Calculated properties

We ran DFT-PBEsol on a rhombohedral CdZnO2(11-20) slab in R3m, rhombohedral (5.0 Å thick film) and found that its calculated band gap is 1.07 eV. We ran BLYP on tetragonal CdHgTe2 in P-4m2, tetragonal and found that its highest zone-centre vibration of the computed cell is 121.1 cm⁻¹ and its energy of mixing from CdTe and HgTe in the F-43m structure is 3.802 meV/atom.